At the ωB97M-V//ωB97X-D3(BJ) level, gaseous TaOCl2⁻ (anion of: dichlorooxotantalum) shows a spin degeneracy of the electronic ground state of 1. According to ωB97M-V//ωB97X-D3(BJ), the gas-phase dissociation TaF4(OtBu)⁻ → TaF3(OtBu)⁻ + F (remark: not checked against measurements) has a D(0 K) of 5.30 eV. At the r2SCAN with HSE06 band edges level, Sr on Ge's site in zinc-blende GeSi (F-43m) (with the pure elements as reservoirs) (remark: not converged with the cell's size; not checked against measurements) shows a defect formation energy E^f for a mid-gap Fermi level of 3.20 eV and a stable charge state q at midgap EF of -1 e. According to r2SCAN ΔSCF on r2SCAN+rVV10 geometries, α-Al₂O₃(0001) after hydroxylation, with 5.1 OH/nm² in terminal and 5.1 OH/nm² in bridging positions has an O 1s core-electron binding energy (CEBE) in the slab interior at ~6 Å depth, referred to vacuum and anchored to one measured line of 536.52 eV. At the HISS + one-dimensional multiphonon theory with HSE06 coupling level, N on Ga's site in wurtzite GaN (P63mc) (net spin 1 μB at charge -1 and 2 μB at charge -2) (remark: the spin is unsure; such values missed their lab check badly, and real capture can be far faster) shows an electron-capture cross section of the -1 charge state at 300 K, direct multiphonon process of 4.8e-18 cm². According to transition-state theory on rev-vdW-DF2//r2SCAN+rVV10, the reaction O-H* + HfCl4 → O-HfCl3* + HCl at a full inhibitor layer of (dimethylamino)trimethylsilane (bound by SiMe3(NMe2) + H* → SiC3H9* + C2H7N; 3.9 per nm²) on amorphous Ta₂O₅ with 4.7 OH per 100 Å² of surface (1.27 nm² supercell, gas pressure 10 Pa) (remark: not checked against measurements; a higher saddle may lie on the way; an unconfirmed saddle; one patch of a glass that a learned potential made; the slab has a lower form; with estimated vibrations) has a log10 of the rate constant from the adsorbed state in s⁻¹ at 250 °C of -16.9. According to ωB97M-V/SMD//B3LYP-D4 with no outer waters, the aqueous-phase transformation of octahedral [GaF₃(H₂O)₃] into trigonal bipyramidal [GaF₃(H₂O)₂] (both singlets) (H₂O(l) used to balance the equation) (remark: not checked against measurements) has a ΔG°(25 °C) of 8.3 kJ/mol. At the PBEsol on rescaled r2SCAN geometries level, the carbon interstitial in titanium disilicide (Fddd) (P_CH₄ = P_H₂ = 1 bar, solid solution only, compounds not considered) (remark: not checked against measurements) shows a base-10 logarithm of the solid solubility of carbon at 100 °C in atoms per matrix atom of -32.7, a base-10 logarithm of the solid solubility of carbon at 400 °C in atoms per matrix atom of -15.8 and a base-10 logarithm of the solid solubility of carbon at 800 °C in atoms per matrix atom of -7.7. At the ωB97M-V/C-PCM//B3LYP-D4 level, the aqueous-phase scission of the Si-C linkage by F⁻ in the SiF₃-CH₃ cluster representing a low-κ organosilicate dielectric (2 extra explicit H2O, [etchant] = 1 M, associative pathway) (remark: this method missed its lab check; the change with temperature is unreliable) shows a base-10 logarithm of the per-bond Eyring rate in s⁻¹ at 80 °C and an etchant concentration of 1 mol L⁻¹ of -6.3. According to ωB97M-V//ωB97X-D3(BJ), the gas-phase dissociation Cu(O2CH)2⁺ → Cu(O2CH) + O2CH⁺ (rearranged) (remark: not checked against measurements) has a D(0 K) of 0.88 eV. According to BEEF-vdW on rescaled rev-vdW-DF2 geometries, Mg_Si in CoSi(100) (Co/Si-terminated, site depth 0.6 Å) (remark: the same calculation in rev-vdW-DF2 missed its lab check on pure metals) has a segregation energy ΔE_seg referenced to a like site 4.4 Å beneath the surface (negative values favour this site) of -0.44 eV. According to B2GP-PLYP-D3(BJ)//ωB97X-D3(BJ), the gas-phase dissociative ionization e⁻ + TaCl4(OMe) → TaCl4⁺ + OCH3 + 2 e⁻ (remark: not checked against measurements) has a thermochemical threshold Eth(0 K) of 11.28 eV. According to r2SCAN-D4/SMD//B3LYP-D4, the aqueous oxidation of the Si-Si bond of Si(OH)3-SiH2BH3⁻ (a cluster model of boron-doped silicon) by H2O2 (1 M etchant, +3 explicit H2O, multi-step oxidation) (remark: this method missed its lab check; a lower path may exist) has a free energy of activation ΔG_act (25 °C, max. rise from reactants or any prior minimum) of 76.2 kJ/mol and a base-10 logarithm of the per-bond Eyring rate in s⁻¹ at 25 °C and an etchant concentration of 1 mol L⁻¹ of -0.6. At the HSE06 on r2SCAN geometries level, an O atom (bonded to 2 In and 2 Zn; 3.87 Å from the defect) at an O vacancy holding one H (charge +1; as H on metal; the missing O was bonded to 3 In and 1 Zn; nearest metals Zn at 2.2 Å, In at 2.2 Å, In at 2.3 Å, In at 2.3 Å and Zn at 3.4 Å) in amorphous In-Zn mixed oxide with a molar In-to-Zn ratio of 2:1 (remark: such values missed their lab check; a learned potential made the glass) shows a C_Q (e²qQ/h) of ¹⁷O of 2.02 MHz. When Si (Fd-3m) is measured, the defect level below the conduction band is 0.142 eV (for N, donor, implanted at 625 C, possibly interstitial N) and the defect level below the conduction band is 0.142 eV (for N, donor, ion implanted at 625 C, possibly interstitial N). According to HSE06, the nitrogen interstitial in diamond cubic elemental silicon (Fd3̄m) (remark: a lower state may be missing; this method missed its lab check) has a trap level Et − Ev (+/0) of 0.50 eV, a trap depth Ec − Et (+/0) of 0.64 eV, a trap level Et − Ev (0/-) of 0.84 eV and a trap depth Ec − Et (0/-) of 0.30 eV. At the PBEsol ΔSCF on r2SCAN+rVV10 geometries level, an Al atom (in C2H6Al; bonded to 2 C, and to 2 O of the surface) of reacted AlMe3 (split into C2H6Al (on O) and CH3 (on Ga)) on amorphous InGaZnO4 with 6.9 OH per nm² (coverage 0.86 per nm²) (remark: its lab check passed, but had no case like this; one small patch, and a learned potential made the glass; the surface is metastable, as it has a lower form; its calibration, in a metal, may not carry over; other products may be lower) shows an Al 2p3/2 core-level binding energy (CLBE, from the surface's pre-adsorption vacuum level, aligned to one measured peak) of 77.67 eV. According to rev-vdW-DF2, the reaction 5/2 [Al(N(CH3)2)3]2(g) + TaBr5(g) → Ta(s) + 5 Al(N(CH3)2)2Br(g) + 5 CH3NCH2(g) + 5/2 H2(g) (remark: this method missed its lab check, putting depositions too far uphill) has an E_elec(products) − E_elec(reactants) of 10.30 eV, a reaction free energy at 200 °C with each gas at 1 bar of 1.81 eV, a reaction free energy at 300 °C with each gas at 1 bar of 0.26 eV and a reaction free energy at 400 °C with each gas at 1 bar of -1.29 eV. At the r2SCAN level, the N-terminated rock-salt TiN(111) / Al-terminated θ-CuAl2(110) junction (written bottom/top, 19:7 surface unit cells matched, mismatch strain up to 1.4%, each crystal twisted by 10° from the previous one (close-packed rows)) (remark: this method missed its lab check; an idealized interface; a layer is distorted or partly rebuilt; a lower structure may exist) shows an interfacial work of adhesion between the TiN underlayer and the CuAl₂ overlayer of 2.64 J/m². According to r2SCAN-D4//ωB97X-D3(BJ), gaseous PtOCl (name: chlorooxoplatinum) (remark: not checked against measurements) has a vertical photodetachment energy of the anion of 3.79 eV. According to transition-state theory on optB88-vdW//r2SCAN+rVV10, tricarbonyl(cycloheptatriene)molybdenum adsorbed on a full inhibitor layer of trimethoxy(propyl)silane (bound by Si(nPr)(OMe)3 → SiC5H13O2* + CH2O* + ½ H2; 2.0 per nm²) on bare Mo(110) (1.54 nm² cell) (remark: not checked against measurements; it binds more strongly between the inhibitors; with estimated vibrations) has an Arrhenius desorption activation energy of the intact molecule at 250 °C of 0.82 eV, a log10 of the molecular desorption rate constant in s⁻¹ at 150 °C of 8.1, a log10 of the molecular desorption rate constant in s⁻¹ at 250 °C of 10.0 and a log10 of the molecular desorption rate constant in s⁻¹ at 350 °C of 11.3. According to PBEsol (partly with r2SCAN force constants) + T-matrix and Boltzmann transport, Se on Ge's site in diamond-cubic Ge (Fd-3m) (neutral, 1e20 defects/cm³) (remark: the same calculation in r2SCAN missed its lab check; rough, as its electronic state depends on the k-points; the host's gap nearly or wholly closes in this functional; the force constants are rough) has an average rate of phonon scattering by defects at 0.5 THz of 0.10 ns⁻¹, an average rate of phonon scattering by defects at 1 THz of 2.2 ns⁻¹, an average rate of phonon scattering by defects at 1.5 THz of 27 ns⁻¹, an average rate of phonon scattering by defects at 2 THz of 49 ns⁻¹, an average rate of phonon scattering by defects at 3 THz of 35 ns⁻¹ and an average rate of phonon scattering by defects at 4 THz of 32 ns⁻¹. According to r2SCAN, an In atom (bonded to 6 O; 2.84 Å from the defect) at interstitial H (charge -1; as H on metal; nearest metals In at 1.9 Å, In at 2.0 Å, In at 2.8 Å, In at 2.8 Å and In at 3.1 Å) in amorphous In2O3 (remark: such values missed their lab check, which had only other elements; a learned potential made the glass; usually not the lowest form at this charge; includes a lasting rearrangement of the glass) has an indium-115 quadrupolar coupling C_Q of 309 MHz and a η (EFG) of 0.53. According to HSE06, extra H atom at an interstitial site near the amorphous SiO₂/amorphous InGaZnO₄ interface (amorphous InGaZnO₄ layer, 1.9 Å away from interface 2, bonded to 1 oxygen atom(s) when the charge is +1 and 1 when it is -1) (remark: one site in one model; one charge is only metastable; the glass itself may hold the carrier; the H stays a proton, with its electrons on the stack's own atoms; this method missed its lab check) has a (+1/-1) charge transition level above the VBM of amorphous InGaZnO₄ of 3.25 eV, an energy from the +1/-1 transition level up to the amorphous InGaZnO₄ CBM of -0.63 eV, a (+1/-1) charge transition level above the VBM of amorphous SiO₂ of 4.42 eV and an energy from the +1/-1 transition level up to the amorphous SiO₂ CBM of 3.06 eV. According to rev-vdW-DF2//r2SCAN+rVV10, initially clean, siloxane-terminated α-quartz SiO₂(0001) with 0.7 O/nm² replaced by F (2 F per O) (1.44 nm² slab cell) has a ΔE_vac vs. the unmodified surface (referenced to the potential deep in the slab) of 0.05 eV.